Simulation summary

| formula | space group | theory | V/N [A^3/atom] |
|---|---|---|---|
| Li2CaIn | Fm-3m | r²SCAN+rVV10 | 21.8 |
| PdSnS | Pca21 | r²SCAN+rVV10 | 19.3 |
| S3O8 | P1 | r²SCAN+rVV10 | 15.4 |
| Zr2TiNbSb2 | P-4m2 | r2SCAN | 20.8 |
| K3HS | R-3c | r2SCAN | 26.7 |
| Ag3SBr3Cl | C2 | r²SCAN+rVV10 | 24.5 |
| Li2HgSn | I4/mmm | LDA | 17.8 |
| MoP2Se2 | P63/mmc | r²SCAN+D4 | 20.8 |